r²SCAN ΔSCF on r²SCAN+rVV10 geometries gives an O atom (in C12H10Co2O6; bonded to C, and to Hf of the surface; O-C 1.17 Å, O-surface Hf 2.55 Å; one of 2 alike) of reacted dicobalt hexacarbonyl tert-butylacetylene (rearranged) on bare monoclinic HfO2(-111) (coverage 0.76 per nm²) (remark: its lab check passed, but had no case like this; other products may be lower; less sure, as electrons probably drifted into a level that the hole pulls down) a core-level O 1s binding energy (from the vacuum level of the adsorbate-free surface, calibrated to one measured line) of 538.91 eV, a core-level O 1s binding-energy shift (relative to the substrate's own line) of 3.43 eV and a final-state (screening) part of the O 1s shift (relative to the substrate's own line) of 0.45 eV.

r²SCAN ΔSCF on r²SCAN+rVV10 geometries gives an O atom (in C3NiO3; bonded to C; O-C 1.14 Å) of the adsorbed product of the step Ni(CO)4 → Ni(CO)3* + CO* on bare Rh(111) (coverage 1.01 per nm²) (remark: its lab check passed, but had no case like this; the product may have lower forms; a charge-transfer final state, so the main line may lie higher) a core-level O 1s binding energy (from the Fermi level, calibrated to one measured line) of 532.58 eV.